Computed values

According to r2SCAN, γ-CuTi-type AgTi(110) (slab thickness = 4.1 Å) has a work function of 3.9 eV.